Calculated properties

Ru/o-HfO2/Ru stack in short circuit ((111)-oriented Pca2_1 film, (0001)-oriented metal), 6 cation planes thick, hcp Ru strained to fit the film, abrupt single-domain model, polarization counted from cubic fluorite, with 1/2 O removed and 1/2 N added for each outermost cation at its top interface, polarized toward the top interface by LDA on r2SCAN+rVV10 geometries (remark: not checked against measurements; includes any change in the interface's reconstruction) → energy change from the stoichiometric interface (relative to O2 and N2 at 0 K, uncorrected) 1.83 eV per O replaced
shorted metal-ferroelectric-metal structure of Pca2_1 ZrO2(001) with Ti-terminated TiN(111) as top and bottom electrodes, 8 cation planes thick, rock-salt TiN strained to fit the film, abrupt single-domain model, polarization counted from cubic fluorite, with 1/2 O removed and 1/2 F added for each outermost cation at its top interface, polarized toward the top interface by r2SCAN+rVV10 (remark: not checked against measurements; includes any change in the interface's reconstruction) → energy change from the stoichiometric interface (relative to O2 and F2 at 0 K, uncorrected) 0.48 eV per O replaced
shorted metal-ferroelectric-metal structure of Pca2_1 Hf0.5Zr0.5O2(001) with Ti-terminated TiN(111) as top and bottom electrodes, 8 cation planes thick, ordered alloy, rock-salt TiN strained to fit the film, abrupt single-domain model, polarization counted from cubic fluorite, with 1/2 O removed and 1/2 N added for each outermost cation at its top interface, polarized away from the top interface by RPBE on r2SCAN+rVV10 geometries (remark: not checked against measurements; the film became distorted at an interface; the reference film became distorted at an interface; includes any change in the interface's reconstruction) → energy change from the stoichiometric interface (relative to O2 and N2 at 0 K, uncorrected) 1.91 eV per O replaced